Relaxed structures from a DFT study of the ligand transfer F* + AlCl(CH3)2 → Cl* + AlF(CH3)2, which hands Cl to a top Al atom (originally bonded to 5 F; already with 1 Cl in place of as many F) on α-AlF3(01-12) at its fivefold site

They can include metastable forms and reference structures, such as a clean host or a free molecule. Learned potentials proposed many of the starting structures, and made any amorphous part.

A slab (Al48ClF143), relaxed in r2SCAN+rVV10 with the first 56 atoms held:
192
Lattice="13.872 0 0 0.5614 13.8607 0 0 0 27.5" pbc="T T F"
F 6.68 0.451 6
F 13.616 0.451 6.001
F 3.353 3.916 6
F 10.285 3.914 6.001
F 6.958 7.379 6.001
F 13.898 7.383 6
F 3.633 10.847 6
F 10.57 10.849 6
F 1.965 0.369 7.363
F 8.901 0.369 7.363
F 3.991 1.794 7.396
F 10.927 1.794 7.397
F 5.574 3.834 7.363
F 12.509 3.834 7.362
F 0.663 5.26 7.395
F 7.6 5.259 7.396
F 2.246 7.3 7.363
F 9.181 7.299 7.362
F 4.272 8.725 7.396
F 11.207 8.725 7.395
F 5.854 10.765 7.363
F 12.791 10.765 7.363
F 0.944 12.19 7.396
F 7.88 12.19 7.396
Al 0.153 0.141 7.579
Al 7.089 0.141 7.579
Al 3.762 3.606 7.579
Al 10.697 3.606 7.58
Al 0.434 7.072 7.579
Al 7.37 7.071 7.579
Al 4.042 10.536 7.579
Al 10.978 10.537 7.579
Al 3.605 0.18 7.966
Al 10.541 0.18 7.967
Al 0.277 3.646 7.966
Al 7.214 3.645 7.967
Al 3.886 7.111 7.966
Al 10.822 7.111 7.965
Al 0.559 10.576 7.966
Al 7.494 10.576 7.966
F 6.93 1.913 8.076
F 13.866 1.913 8.076
F 2.002 3.298 8.083
F 8.938 3.297 8.086
F 3.603 5.378 8.076
F 10.539 5.378 8.075
F 5.611 6.763 8.085
F 12.546 6.763 8.082
F 7.211 8.843 8.075
F 14.147 8.843 8.077
F 2.283 10.227 8.084
F 9.219 10.228 8.083
F 3.883 12.308 8.076
F 10.819 12.308 8.077
F 5.891 13.693 8.084
F 12.827 13.693 8.084
F 4.138 3.338 9.42
F 11.067 3.347 9.439
F 0.807 6.806 9.425
F 7.751 6.803 9.423
F 4.42 10.268 9.424
F 11.359 10.265 9.42
F 1.093 13.735 9.423
F 8.029 13.73 9.421
F 3.294 0.602 9.615
F 10.234 0.616 9.616
F 6.907 4.075 9.612
F 13.837 4.07 9.615
F 3.578 7.535 9.616
F 10.522 7.518 9.623
F 7.18 10.997 9.614
F 14.121 10.999 9.616
F 5.459 0.594 10.882
F 12.397 0.602 10.883
F 0.673 2.015 10.88
F 7.602 2.011 10.869
F 2.132 4.067 10.871
F 9.068 4.06 10.914
F 4.279 5.48 10.878
F 11.215 5.477 10.909
F 5.743 7.531 10.882
F 12.672 7.522 10.914
F 0.948 8.946 10.877
F 7.888 8.941 10.878
F 2.413 10.991 10.885
F 9.348 10.989 10.867
F 4.559 12.409 10.881
F 11.5 12.414 10.852
Al 0.276 0.276 11.141
Al 7.212 0.272 11.138
Al 3.878 3.74 11.137
Al 0.56 7.206 11.143
Al 7.493 7.203 11.14
Al 4.166 10.67 11.142
Al 11.1 10.676 11.134
Al 10.821 3.74 11.169
Al 0.42 3.744 11.348
Al 7.343 3.74 11.341
Al 7.636 10.671 11.346
Al 3.744 0.278 11.351
Al 10.685 0.275 11.351
Al 4.031 7.208 11.351
Al 10.96 7.203 11.376
Al 0.698 10.675 11.354
F 3.489 2.041 11.611
F 10.436 2.04 11.639
F 5.59 3.414 11.593
F 12.542 3.414 11.613
F 7.097 5.506 11.608
F 14.045 5.508 11.617
F 2.278 6.884 11.61
F 9.207 6.882 11.617
F 3.778 8.97 11.617
F 10.707 8.972 11.61
F 5.884 10.346 11.609
F 12.815 10.353 11.612
F 7.388 12.433 11.611
F 14.319 12.438 11.613
F 2.553 13.812 11.61
F 9.493 13.812 11.604
F 6.916 0.728 12.874
F 13.847 0.736 12.879
F 3.585 4.205 12.877
F 10.538 4.214 12.926
F 7.209 7.664 12.883
F 14.144 7.683 12.875
F 3.872 11.132 12.881
F 10.797 11.196 12.854
F 4.127 0.002 13.069
F 7.681 3.447 13.051
F 0.835 3.474 13.059
F 4.434 6.931 13.067
F 11.311 6.886 13.118
F 1.087 10.404 13.072
F 8.03 10.39 13.061
F 11.636 13.839 13.067
F 11.524 9.114 14.138
F 12.673 4.099 14.331
F 2.124 0.631 14.446
F 9.064 0.619 14.425
F 4.261 2.137 14.396
F 11.283 2.076 14.409
F 0.94 5.623 14.416
F 7.9 5.583 14.371
F 2.43 7.568 14.407
F 4.577 9.065 14.405
F 6.029 11.025 14.429
F 1.246 12.533 14.399
F 8.177 12.518 14.406
Al 0.382 0.407 14.529
Al 7.32 0.393 14.525
Al 3.978 3.872 14.531
F 5.723 4.09 14.471
Al 7.612 7.317 14.53
Al 0.693 7.364 14.521
F 9.361 7.561 14.5
Al 4.288 10.803 14.529
Al 11.219 10.816 14.493
F 12.961 11.039 14.454
Al 10.939 3.781 14.568
Al 3.894 0.39 14.916
Al 10.832 0.362 14.919
F 9.258 3.376 14.941
Al 7.5 3.824 14.889
Al 0.544 3.865 14.89
Al 4.189 7.321 14.909
Al 11.155 7.508 14.917
Al 0.863 10.801 14.923
Al 7.797 10.77 14.906
F 12.637 0.046 15.105
F 5.688 0.054 15.076
F 7.147 2.03 15.134
F 0.237 2.06 15.112
F 2.347 3.557 15.097
F 3.853 5.525 15.126
F 5.985 6.99 15.097
F 12.924 7.095 15.072
F 0.572 9.005 15.136
F 7.469 8.972 15.119
F 9.602 10.446 15.053
F 2.662 10.476 15.094
F 4.148 12.45 15.136
F 11.068 12.441 15.138
Cl 10.772 5.442 15.995
F 10.986 8.292 16.384
F 3.631 0.821 16.498
F 10.546 0.811 16.492
F 0.223 4.277 16.466
F 7.314 4.275 16.477
F 3.9 7.744 16.489
F 0.601 11.235 16.503
F 7.537 11.184 16.492

A slab (Al49C2Cl2F143H6), relaxed in r2SCAN+rVV10 with the first 56 atoms held:
202
Lattice="13.872 0 0 0.5614 13.8607 0 0 0 27.5" pbc="T T F"
F 6.68 0.451 6
F 13.616 0.451 6.001
F 3.353 3.916 6
F 10.285 3.914 6.001
F 6.958 7.379 6.001
F 13.898 7.383 6
F 3.633 10.847 6
F 10.57 10.849 6
F 1.965 0.369 7.363
F 8.901 0.369 7.363
F 3.991 1.794 7.396
F 10.927 1.794 7.397
F 5.574 3.834 7.363
F 12.509 3.834 7.362
F 0.663 5.26 7.395
F 7.6 5.259 7.396
F 2.246 7.3 7.363
F 9.181 7.299 7.362
F 4.272 8.725 7.396
F 11.207 8.725 7.395
F 5.854 10.765 7.363
F 12.791 10.765 7.363
F 0.944 12.19 7.396
F 7.88 12.19 7.396
Al 0.153 0.141 7.579
Al 7.089 0.141 7.579
Al 3.762 3.606 7.579
Al 10.697 3.606 7.58
Al 0.434 7.072 7.579
Al 7.37 7.071 7.579
Al 4.042 10.536 7.579
Al 10.978 10.537 7.579
Al 3.605 0.18 7.966
Al 10.541 0.18 7.967
Al 0.277 3.646 7.966
Al 7.214 3.645 7.967
Al 3.886 7.111 7.966
Al 10.822 7.111 7.965
Al 0.559 10.576 7.966
Al 7.494 10.576 7.966
F 6.93 1.913 8.076
F 13.866 1.913 8.076
F 2.002 3.298 8.083
F 8.938 3.297 8.086
F 3.603 5.378 8.076
F 10.539 5.378 8.075
F 5.611 6.763 8.085
F 12.546 6.763 8.082
F 7.211 8.843 8.075
F 14.147 8.843 8.077
F 2.283 10.227 8.084
F 9.219 10.228 8.083
F 3.883 12.308 8.076
F 10.819 12.308 8.077
F 5.891 13.693 8.084
F 12.827 13.693 8.084
F 4.143 3.338 9.42
F 0.806 6.802 9.423
F 7.747 6.801 9.415
F 4.416 10.271 9.418
F 11.346 10.281 9.422
F 1.096 13.738 9.427
F 8.03 13.742 9.423
F 11.046 3.353 9.491
F 3.294 0.609 9.616
F 10.225 0.616 9.613
F 6.937 4.077 9.621
F 13.844 4.06 9.622
F 3.568 7.541 9.611
F 10.506 7.474 9.613
F 7.175 11.02 9.605
F 14.13 11.007 9.614
F 7.876 8.956 10.846
F 11.493 12.407 10.848
F 5.461 0.615 10.883
F 12.395 0.59 10.883
F 0.682 2.013 10.9
F 7.615 2.025 10.886
F 2.135 4.065 10.883
F 4.282 5.485 10.865
F 5.736 7.543 10.857
F 12.666 7.516 10.91
F 0.955 8.944 10.868
F 2.409 10.998 10.88
F 9.337 11.02 10.899
F 4.555 12.42 10.877
F 9.088 4.068 11.007
F 11.209 5.447 10.958
Al 0.276 0.274 11.144
Al 7.213 0.285 11.139
Al 3.887 3.747 11.134
Al 0.557 7.208 11.137
Al 7.484 7.219 11.124
Al 4.156 10.677 11.132
Al 11.091 10.67 11.163
Al 10.679 0.258 11.33
Al 10.833 3.721 11.277
Al 4.03 7.214 11.34
Al 10.944 7.185 11.344
Al 7.622 10.686 11.328
Al 3.748 0.287 11.35
Al 0.424 3.745 11.363
Al 7.356 3.758 11.359
Al 0.695 10.671 11.354
F 10.642 8.954 11.501
F 3.496 2.05 11.616
F 5.603 3.422 11.6
F 12.563 3.394 11.644
F 7.082 5.523 11.611
F 14.048 5.511 11.621
F 2.28 6.88 11.604
F 9.187 6.88 11.607
F 3.77 8.976 11.613
F 12.821 10.339 11.583
F 5.867 10.355 11.587
F 14.323 12.438 11.622
F 7.365 12.452 11.607
F 2.556 13.819 11.622
F 9.488 13.81 11.613
F 10.442 2.004 11.673
F 13.823 0.741 12.886
F 6.932 0.764 12.882
F 3.591 4.218 12.869
F 7.191 7.707 12.858
F 14.163 7.697 12.871
F 3.865 11.15 12.869
F 10.856 11.159 12.893
F 4.457 6.931 13.047
F 7.951 10.384 13.038
F 4.156 0.026 13.07
F 0.814 3.491 13.092
F 7.722 3.494 13.077
F 10.627 4.095 13.097
F 11.293 6.806 13.062
F 1.098 10.398 13.075
F 11.623 13.769 13.052
F 11.654 9.048 13.657
F 8.116 12.546 14.333
F 2.132 0.657 14.385
F 4.301 2.158 14.429
F 5.743 4.14 14.396
F 0.922 5.643 14.442
F 7.964 5.674 14.388
F 2.465 7.559 14.365
F 9.379 7.817 14.38
F 4.588 9.084 14.371
F 1.252 12.539 14.388
Al 0.397 0.412 14.523
Al 7.297 0.417 14.534
F 11.17 1.954 14.468
Al 4.005 3.896 14.516
F 12.684 4.088 14.502
Al 0.729 7.385 14.512
Al 7.637 7.399 14.496
Al 4.283 10.82 14.512
F 12.999 10.922 14.516
F 6.012 11.062 14.456
F 9.065 0.549 14.577
Al 11.26 10.573 14.567
Al 11.21 7.664 14.7
Al 10.848 0.201 14.838
Al 3.884 0.41 14.908
Al 10.986 3.707 14.863
Al 0.577 3.87 14.938
Al 7.502 3.899 14.88
Al 4.219 7.335 14.883
F 9.53 10.451 14.904
Al 0.887 10.802 14.943
Al 7.778 10.81 14.867
F 12.932 7.202 15.042
F 12.643 0.024 15.112
F 5.681 0.096 15.126
F 7.172 2.074 15.11
F 9.245 3.488 15.092
F 2.381 3.558 15.073
F 3.878 5.54 15.126
F 6.01 7.013 15.065
F 2.681 10.486 15.102
F 11.124 12.303 15.127
F 4.133 12.473 15.109
F 0.258 2.047 15.154
F 0.666 8.998 15.198
F 7.421 9.016 15.152
F 11.287 9.11 15.849
Cl 10.65 5.877 15.911
F 3.556 0.814 16.487
F 0.414 4.306 16.532
F 7.202 4.343 16.457
F 3.923 7.773 16.459
F 0.666 11.287 16.52
F 7.606 11.258 16.464
F 10.585 0.438 16.561
Cl 11.513 3.182 17.087
H 8.094 2.436 17.609
Al 10.432 1.419 18.081
H 7.978 0.782 18.234
C 8.534 1.725 18.311
H 12.596 0.332 18.894
H 8.321 2.114 19.311
C 11.691 0.718 19.371
H 11.821 13.762 19.956
H 12.01 1.484 20.083

A slab (Al49C2Cl2F143H6), relaxed in r2SCAN+rVV10 with the first 56 atoms held:
202
Lattice="13.872 0 0 0.5614 13.8607 0 0 0 27.5" pbc="T T F"
F 6.68 0.451 6
F 13.616 0.451 6.001
F 3.353 3.916 6
F 10.285 3.914 6.001
F 6.958 7.379 6.001
F 13.898 7.383 6
F 3.633 10.847 6
F 10.57 10.849 6
F 1.965 0.369 7.363
F 8.901 0.369 7.363
F 3.991 1.794 7.396
F 10.927 1.794 7.397
F 5.574 3.834 7.363
F 12.509 3.834 7.362
F 0.663 5.26 7.395
F 7.6 5.259 7.396
F 2.246 7.3 7.363
F 9.181 7.299 7.362
F 4.272 8.725 7.396
F 11.207 8.725 7.395
F 5.854 10.765 7.363
F 12.791 10.765 7.363
F 0.944 12.19 7.396
F 7.88 12.19 7.396
Al 0.153 0.141 7.579
Al 7.089 0.141 7.579
Al 3.762 3.606 7.579
Al 10.697 3.606 7.58
Al 0.434 7.072 7.579
Al 7.37 7.071 7.579
Al 4.042 10.536 7.579
Al 10.978 10.537 7.579
Al 3.605 0.18 7.966
Al 10.541 0.18 7.967
Al 0.277 3.646 7.966
Al 7.214 3.645 7.967
Al 3.886 7.111 7.966
Al 10.822 7.111 7.965
Al 0.559 10.576 7.966
Al 7.494 10.576 7.966
F 6.93 1.913 8.076
F 13.866 1.913 8.076
F 2.002 3.298 8.083
F 8.938 3.297 8.086
F 3.603 5.378 8.076
F 10.539 5.378 8.075
F 5.611 6.763 8.085
F 12.546 6.763 8.082
F 7.211 8.843 8.075
F 14.147 8.843 8.077
F 2.283 10.227 8.084
F 9.219 10.228 8.083
F 3.883 12.308 8.076
F 10.819 12.308 8.077
F 5.891 13.693 8.084
F 12.827 13.693 8.084
F 4.143 3.338 9.42
F 0.806 6.802 9.423
F 7.747 6.801 9.416
F 4.416 10.271 9.418
F 11.346 10.281 9.422
F 1.096 13.738 9.427
F 8.03 13.742 9.424
F 11.046 3.353 9.492
F 3.295 0.608 9.616
F 10.226 0.616 9.614
F 6.937 4.077 9.621
F 13.844 4.06 9.622
F 3.568 7.541 9.611
F 10.505 7.474 9.613
F 7.175 11.02 9.605
F 14.13 11.008 9.614
F 7.876 8.956 10.846
F 11.494 12.407 10.85
F 5.462 0.615 10.885
F 12.396 0.59 10.886
F 0.683 2.012 10.899
F 7.615 2.026 10.886
F 2.135 4.065 10.883
F 4.282 5.484 10.865
F 5.736 7.543 10.858
F 12.666 7.516 10.908
F 0.955 8.944 10.867
F 2.409 10.998 10.879
F 9.337 11.02 10.898
F 4.556 12.42 10.878
F 9.089 4.069 11.007
F 11.208 5.447 10.958
Al 0.277 0.274 11.144
Al 7.213 0.285 11.139
Al 3.887 3.747 11.133
Al 0.557 7.208 11.137
Al 7.483 7.219 11.125
Al 4.156 10.676 11.132
Al 11.091 10.67 11.163
Al 10.679 0.258 11.331
Al 10.833 3.721 11.278
Al 4.029 7.214 11.34
Al 10.944 7.185 11.344
Al 7.622 10.686 11.328
Al 3.749 0.287 11.35
Al 0.424 3.745 11.363
Al 7.357 3.758 11.358
Al 0.696 10.671 11.354
F 10.642 8.954 11.499
F 3.496 2.049 11.616
F 5.603 3.422 11.6
F 12.563 3.393 11.644
F 7.081 5.523 11.611
F 14.048 5.51 11.621
F 2.28 6.88 11.603
F 9.186 6.88 11.608
F 3.77 8.976 11.613
F 12.821 10.339 11.584
F 5.867 10.355 11.588
F 14.323 12.438 11.623
F 7.365 12.452 11.607
F 2.557 13.819 11.622
F 9.488 13.81 11.612
F 10.442 2.004 11.673
F 13.827 0.742 12.886
F 6.938 0.765 12.883
F 3.59 4.217 12.868
F 7.19 7.707 12.859
F 14.159 7.697 12.869
F 3.864 11.148 12.87
F 10.853 11.159 12.892
F 4.459 6.932 13.047
F 7.952 10.382 13.037
F 4.157 0.025 13.07
F 0.812 3.491 13.092
F 7.723 3.497 13.077
F 10.629 4.094 13.099
F 11.291 6.806 13.062
F 1.1 10.398 13.075
F 11.619 13.77 13.054
F 11.65 9.048 13.656
F 8.119 12.547 14.325
F 2.136 0.658 14.388
F 4.305 2.157 14.426
F 5.743 4.141 14.393
F 0.921 5.643 14.438
F 7.96 5.676 14.391
F 2.462 7.56 14.354
F 9.376 7.818 14.382
F 4.586 9.083 14.38
F 1.257 12.539 14.389
Al 0.401 0.413 14.522
Al 7.3 0.417 14.536
F 11.171 1.953 14.473
Al 4.005 3.894 14.514
F 12.685 4.086 14.509
Al 0.728 7.385 14.509
Al 7.633 7.402 14.499
Al 4.282 10.82 14.513
F 12.998 10.922 14.508
F 6.011 11.061 14.45
F 9.068 0.548 14.596
Al 11.259 10.573 14.566
Al 11.208 7.664 14.699
Al 10.853 0.199 14.841
Al 3.888 0.409 14.908
Al 10.985 3.707 14.866
Al 0.579 3.871 14.94
Al 7.501 3.9 14.88
Al 4.213 7.333 14.883
F 9.529 10.452 14.906
Al 0.885 10.802 14.941
Al 7.777 10.813 14.865
F 12.93 7.202 15.04
F 12.648 0.022 15.106
F 5.684 0.093 15.125
F 7.17 2.075 15.106
F 9.244 3.489 15.091
F 2.382 3.555 15.07
F 3.877 5.537 15.122
F 6.006 7.018 15.07
F 2.68 10.487 15.105
F 11.125 12.301 15.129
F 4.134 12.473 15.111
F 0.26 2.047 15.157
F 0.666 8.998 15.195
F 7.419 9.02 15.154
F 11.287 9.111 15.848
Cl 10.649 5.878 15.912
F 3.568 0.814 16.488
F 0.422 4.313 16.533
F 7.2 4.341 16.457
F 3.899 7.761 16.459
F 0.657 11.285 16.518
F 7.599 11.271 16.459
F 10.613 0.43 16.568
Cl 11.503 3.185 17.093
H 8.082 2.42 17.586
H 7.975 0.742 18.144
Al 10.422 1.416 18.079
C 8.514 1.689 18.272
H 12.654 0.552 18.983
H 8.268 2.036 19.28
C 11.657 0.726 19.396
H 11.868 13.637 19.809
H 11.777 1.41 20.241

A slab (Al49C2Cl2F143H6), relaxed in r2SCAN+rVV10 with the first 56 atoms held:
202
Lattice="13.872 0 0 0.5614 13.8607 0 0 0 27.5" pbc="T T F"
F 6.68 0.451 6
F 13.616 0.451 6.001
F 3.353 3.916 6
F 10.285 3.914 6.001
F 6.958 7.379 6.001
F 13.898 7.383 6
F 3.633 10.847 6
F 10.57 10.849 6
F 1.965 0.369 7.363
F 8.901 0.369 7.363
F 3.991 1.794 7.396
F 10.927 1.794 7.397
F 5.574 3.834 7.363
F 12.509 3.834 7.362
F 0.663 5.26 7.395
F 7.6 5.259 7.396
F 2.246 7.3 7.363
F 9.181 7.299 7.362
F 4.272 8.725 7.396
F 11.207 8.725 7.395
F 5.854 10.765 7.363
F 12.791 10.765 7.363
F 0.944 12.19 7.396
F 7.88 12.19 7.396
Al 0.153 0.141 7.579
Al 7.089 0.141 7.579
Al 3.762 3.606 7.579
Al 10.697 3.606 7.58
Al 0.434 7.072 7.579
Al 7.37 7.071 7.579
Al 4.042 10.536 7.579
Al 10.978 10.537 7.579
Al 3.605 0.18 7.966
Al 10.541 0.18 7.967
Al 0.277 3.646 7.966
Al 7.214 3.645 7.967
Al 3.886 7.111 7.966
Al 10.822 7.111 7.965
Al 0.559 10.576 7.966
Al 7.494 10.576 7.966
F 6.93 1.913 8.076
F 13.866 1.913 8.076
F 2.002 3.298 8.083
F 8.938 3.297 8.086
F 3.603 5.378 8.076
F 10.539 5.378 8.075
F 5.611 6.763 8.085
F 12.546 6.763 8.082
F 7.211 8.843 8.075
F 14.147 8.843 8.077
F 2.283 10.227 8.084
F 9.219 10.228 8.083
F 3.883 12.308 8.076
F 10.819 12.308 8.077
F 5.891 13.693 8.084
F 12.827 13.693 8.084
F 4.143 3.338 9.42
F 0.806 6.802 9.424
F 7.747 6.801 9.415
F 4.416 10.271 9.418
F 11.346 10.281 9.422
F 1.096 13.738 9.427
F 8.03 13.742 9.424
F 11.046 3.353 9.491
F 3.294 0.61 9.616
F 10.225 0.616 9.613
F 6.937 4.077 9.62
F 13.844 4.06 9.622
F 3.568 7.541 9.611
F 10.507 7.475 9.613
F 7.176 11.02 9.605
F 14.13 11.007 9.614
F 7.877 8.957 10.845
F 11.493 12.407 10.848
F 5.461 0.615 10.883
F 12.395 0.59 10.883
F 0.683 2.012 10.9
F 7.614 2.026 10.886
F 2.134 4.065 10.884
F 4.282 5.484 10.865
F 5.736 7.543 10.858
F 12.667 7.516 10.912
F 0.955 8.943 10.869
F 2.409 10.997 10.88
F 9.337 11.02 10.9
F 4.556 12.421 10.876
F 9.088 4.068 11.006
F 11.209 5.447 10.958
Al 0.276 0.274 11.144
Al 7.212 0.285 11.139
Al 3.886 3.747 11.134
Al 0.558 7.207 11.138
Al 7.484 7.219 11.124
Al 4.156 10.677 11.131
Al 11.091 10.67 11.163
Al 3.748 0.287 11.35
Al 10.679 0.258 11.33
Al 10.832 3.721 11.277
Al 4.03 7.214 11.34
Al 10.945 7.185 11.344
Al 7.622 10.686 11.328
Al 0.424 3.745 11.363
Al 7.356 3.758 11.358
Al 0.695 10.67 11.354
F 10.642 8.954 11.501
F 3.496 2.05 11.618
F 5.602 3.423 11.6
F 12.563 3.393 11.644
F 7.082 5.524 11.611
F 14.048 5.51 11.622
F 2.281 6.88 11.604
F 9.187 6.88 11.607
F 3.77 8.976 11.613
F 12.821 10.339 11.582
F 5.868 10.355 11.587
F 14.323 12.437 11.622
F 7.365 12.452 11.606
F 2.556 13.818 11.622
F 9.487 13.81 11.613
F 10.442 2.004 11.673
F 13.823 0.738 12.885
F 6.932 0.764 12.882
F 3.589 4.219 12.87
F 7.191 7.708 12.857
F 14.165 7.694 12.873
F 3.866 11.152 12.867
F 10.858 11.159 12.892
F 4.456 6.928 13.047
F 7.95 10.384 13.037
F 4.157 0.027 13.07
F 0.812 3.491 13.093
F 7.722 3.495 13.076
F 10.626 4.095 13.097
F 11.294 6.806 13.062
F 1.097 10.397 13.075
F 11.622 13.769 13.052
F 11.658 9.048 13.657
F 8.116 12.548 14.331
F 2.132 0.656 14.385
F 4.301 2.16 14.433
F 5.742 4.143 14.391
F 7.966 5.675 14.385
F 2.465 7.556 14.372
F 9.38 7.818 14.378
F 4.59 9.084 14.361
F 1.254 12.536 14.389
Al 0.397 0.409 14.522
Al 7.297 0.418 14.535
F 11.169 1.953 14.47
Al 4.004 3.899 14.517
F 12.682 4.086 14.504
F 0.921 5.641 14.451
Al 0.729 7.383 14.515
Al 7.639 7.4 14.495
Al 4.284 10.82 14.509
F 13 10.922 14.52
F 6.012 11.062 14.459
F 9.064 0.55 14.58
Al 11.261 10.573 14.567
Al 11.21 7.664 14.699
Al 10.848 0.2 14.838
Al 3.884 0.41 14.909
Al 10.983 3.706 14.864
Al 0.575 3.865 14.939
Al 7.5 3.901 14.877
Al 4.223 7.338 14.882
F 9.531 10.451 14.902
Al 0.889 10.799 14.943
Al 7.78 10.811 14.867
F 12.931 7.202 15.044
F 12.643 0.021 15.11
F 5.681 0.096 15.128
F 7.169 2.076 15.107
F 9.242 3.488 15.091
F 2.38 3.56 15.074
F 3.88 5.542 15.133
F 6.013 7.014 15.062
F 2.683 10.482 15.099
F 11.123 12.302 15.127
F 4.132 12.473 15.108
F 0.257 2.043 15.152
F 0.667 8.996 15.198
F 7.423 9.017 15.152
F 11.287 9.11 15.848
Cl 10.648 5.878 15.911
F 3.555 0.812 16.488
F 0.405 4.29 16.536
F 7.198 4.348 16.453
F 3.939 7.788 16.457
F 0.674 11.281 16.522
F 7.611 11.263 16.463
F 10.589 0.435 16.562
Cl 11.499 3.182 17.091
H 8.076 2.43 17.592
Al 10.413 1.418 18.077
H 7.96 0.765 18.185
C 8.51 1.709 18.286
H 12.609 0.428 18.93
H 8.282 2.079 19.29
C 11.659 0.724 19.382
H 11.819 13.706 19.896
H 11.891 1.462 20.154

A slab (Al48Cl2F142), relaxed in r2SCAN+rVV10 with the first 56 atoms held:
192
Lattice="13.872 0 0 0.5614 13.8607 0 0 0 27.5" pbc="T T F"
F 6.68 0.451 6
F 13.616 0.451 6.001
F 3.353 3.916 6
F 10.285 3.914 6.001
F 6.958 7.379 6.001
F 13.898 7.383 6
F 3.633 10.847 6
F 10.57 10.849 6
F 1.965 0.369 7.363
F 8.901 0.369 7.363
F 3.991 1.794 7.396
F 10.927 1.794 7.397
F 5.574 3.834 7.363
F 12.509 3.834 7.362
F 0.663 5.26 7.395
F 7.6 5.259 7.396
F 2.246 7.3 7.363
F 9.181 7.299 7.362
F 4.272 8.725 7.396
F 11.207 8.725 7.395
F 5.854 10.765 7.363
F 12.791 10.765 7.363
F 0.944 12.19 7.396
F 7.88 12.19 7.396
Al 0.153 0.141 7.579
Al 7.089 0.141 7.579
Al 3.762 3.606 7.579
Al 10.697 3.606 7.58
Al 0.434 7.072 7.579
Al 7.37 7.071 7.579
Al 4.042 10.536 7.579
Al 10.978 10.537 7.579
Al 3.605 0.18 7.966
Al 10.541 0.18 7.967
Al 0.277 3.646 7.966
Al 7.214 3.645 7.967
Al 3.886 7.111 7.966
Al 10.822 7.111 7.965
Al 0.559 10.576 7.966
Al 7.494 10.576 7.966
F 6.93 1.913 8.076
F 13.866 1.913 8.076
F 2.002 3.298 8.083
F 8.938 3.297 8.086
F 3.603 5.378 8.076
F 10.539 5.378 8.075
F 5.611 6.763 8.085
F 12.546 6.763 8.082
F 7.211 8.843 8.075
F 14.147 8.843 8.077
F 2.283 10.227 8.084
F 9.219 10.228 8.083
F 3.883 12.308 8.076
F 10.819 12.308 8.077
F 5.891 13.693 8.084
F 12.827 13.693 8.084
F 4.141 3.338 9.421
F 11.066 3.339 9.443
F 0.805 6.802 9.426
F 7.748 6.8 9.419
F 4.416 10.269 9.421
F 11.346 10.291 9.431
F 1.091 13.738 9.428
F 8.029 13.739 9.425
F 3.294 0.606 9.616
F 10.24 0.604 9.623
F 6.912 4.076 9.615
F 13.84 4.065 9.619
F 3.577 7.536 9.615
F 10.509 7.495 9.611
F 7.18 11.011 9.608
F 14.131 10.999 9.617
F 5.458 0.606 10.884
F 12.396 0.6 10.899
F 0.673 2.014 10.896
F 7.607 2.022 10.88
F 2.132 4.064 10.88
F 9.075 4.066 10.923
F 4.284 5.48 10.871
F 11.214 5.462 10.898
F 5.745 7.538 10.878
F 12.67 7.519 10.923
F 0.956 8.94 10.876
F 7.883 8.949 10.858
F 2.41 10.989 10.888
F 9.341 11.019 10.902
F 4.555 12.414 10.88
F 11.501 12.416 10.888
Al 0.274 0.271 11.148
Al 7.212 0.28 11.143
Al 3.884 3.742 11.136
Al 0.562 7.206 11.142
Al 7.493 7.212 11.131
Al 4.159 10.671 11.137
Al 10.824 3.731 11.175
Al 11.094 10.678 11.176
Al 7.35 3.751 11.347
Al 4.034 7.209 11.347
Al 10.95 7.193 11.344
Al 7.628 10.682 11.335
Al 3.746 0.281 11.352
Al 10.683 0.269 11.37
Al 0.421 3.744 11.355
Al 0.695 10.668 11.361
F 10.649 8.957 11.516
F 3.493 2.046 11.616
F 10.436 2.036 11.646
F 5.599 3.42 11.604
F 12.544 3.414 11.624
F 7.092 5.515 11.611
F 14.045 5.509 11.62
F 2.283 6.876 11.608
F 9.2 6.869 11.607
F 3.775 8.969 11.618
F 5.873 10.349 11.591
F 12.82 10.334 11.595
F 7.369 12.446 11.61
F 14.322 12.433 11.621
F 2.554 13.816 11.616
F 9.488 13.819 11.618
F 13.844 0.731 12.888
F 6.916 0.753 12.88
F 3.586 4.213 12.874
F 7.231 7.684 12.877
F 14.162 7.683 12.881
F 3.868 11.138 12.875
F 10.851 11.163 12.909
F 10.551 4.186 12.952
F 7.975 10.381 13.042
F 4.135 0.014 13.074
F 0.813 3.486 13.079
F 7.726 3.483 13.063
F 11.28 6.802 13.079
F 4.461 6.922 13.056
F 1.086 10.386 13.083
F 11.63 13.858 13.098
F 11.599 9.048 13.709
F 2.122 0.627 14.44
F 4.277 2.147 14.417
F 5.741 4.114 14.417
F 12.67 4.108 14.406
F 0.923 5.621 14.428
F 7.96 5.637 14.386
F 2.464 7.539 14.369
F 4.593 9.068 14.387
F 6.018 11.048 14.426
F 1.236 12.518 14.393
F 8.143 12.533 14.363
Al 0.382 0.393 14.534
Al 7.32 0.408 14.529
F 9.066 0.59 14.475
F 11.243 2.081 14.534
Al 3.997 3.882 14.521
Al 0.732 7.368 14.521
Al 7.63 7.361 14.525
F 9.395 7.699 14.531
Al 4.289 10.808 14.518
F 12.988 10.895 14.548
Al 10.939 3.801 14.607
Al 11.247 10.605 14.59
Al 11.219 7.641 14.747
Al 3.892 0.393 14.92
Al 0.558 3.86 14.924
Al 7.502 3.864 14.888
Al 4.216 7.322 14.893
F 9.534 10.417 14.945
Al 7.778 10.797 14.875
Al 10.827 0.268 14.958
F 9.27 3.468 15.04
F 12.93 7.167 15.045
Al 0.884 10.786 14.955
F 12.645 0.035 15.125
F 5.691 0.086 15.102
F 0.244 2.057 15.116
F 7.174 2.062 15.122
F 2.359 3.559 15.078
F 3.874 5.523 15.132
F 6.005 6.986 15.082
F 7.426 8.993 15.132
F 2.682 10.469 15.094
F 11.113 12.322 15.145
F 4.146 12.455 15.128
F 0.662 8.976 15.202
Cl 10.76 5.654 15.941
F 11.276 9.011 15.917
F 10.534 0.659 16.545
F 3.609 0.82 16.5
F 7.251 4.327 16.463
F 3.911 7.753 16.468
F 0.679 11.249 16.537
F 7.556 11.216 16.469
Cl 0.226 4.39 16.971
